First-principles data

Crystal & Symmetry & System & Theory & Remark & Result \\
\hline
Ti7MnC8 & Fm-3m & - & r2SCAN & - & volume 10 Å³/atom \\
Cu2Fe2TeSe3 & C2 & - & r2SCAN & - & bulk modulus 66 GPa \\
tetragonal rubidium neodymium tantalum oxide RbNdTa$_2$O$_6$ & P4mm & - & r2SCAN & 4f moments left out & net moment 0.0 μB/atom \\
hexagonal ordered In$_{0.25}$Ga$_{0.75}$N & P6$_3$mc & - & a photovoltaic cell's simulation (drift-diffusion, with HSE06's gap and AMSET on r2SCAN's bands) & - & cell efficiency under the laser at 520 nm 61.2 %; fill factor under the laser at 520 nm 86 %; short-circuit current per watt under the laser at 520 nm 386 mA/W; open-circuit voltage under the laser at 520 nm 1.84 V \\
PdO2 & P-3m1 & - & HSE06 & - & computed band gap 2.5 eV \\
La3Zr5Ta2 & Pm & - & r2SCAN & the magnetic order is undecided & net moment 0.0 μB/atom \\
monoclinic hafnium vanadium oxide HfV$_2$O$_5$ & Cc & - & r2SCAN+U & - & density 6.64 g/cm³; energy above competing phases 63 meV/atom \\
VPt3 & Pm-3m & - & r2SCAN & - & shear modulus 116 GPa; Young's modulus 302 GPa \\
hexagonal Fe1 H2 Mg2 O5 & P6$_3$/mmc & - & HSE06 & - & computed least direct gap 2.38 eV \\
Li3FeN2 & Ia-3 & - & r2SCAN & - & shear modulus 87 GPa; Young's modulus 203 GPa \\
tetragonal VCrAl intermetallic & I4mm & double counting: fixed, bands: r2scan, kelvin: 600 & r2SCAN+DMFT at 600 K with a fixed double counting, paramagnetic & - & paramagnet's gap by DMFT 0.0 eV; mass enhancement by DMFT 1.33; electronic heat capacity coefficient γ by DMFT, per formula unit 5.8 mJ/(mol K²); lasting local moment by DMFT 0.24 μB; instantaneous local moment by DMFT 1.96 μB \\
tetragonal Co$_3$Cu$_5$Be$_2$ intermetallic & P4/mmm & - & r2SCAN & - & density 8.22 g/cm³; cohesive energy 4.15 eV/atom; states at Fermi level 0.495 per eV per atom \\
YMo5 & P21/c & - & r2SCAN & - & computed band gap 0.0 eV \\
orthorhombic scandium germanide Sc$_6$Ge & Pbcm & - & r2SCAN & - & density 3.40 g/cm³; energy above competing phases 104 meV/atom; cohesive energy 4.25 eV/atom; states at Fermi level 0.35 per eV per atom \\
NiIr2S4 & Fd-3m & - & r2SCAN+rVV10 & - & energy of formation -0.5 eV/atom \\
tetragonal Cl10 K4 O1 Re2 & I4/mmm & - & r2SCAN+rVV10 & - & density 3.51 g/cm³; energy above competing phases 16 meV/atom; cohesive energy 3.80 eV/atom \\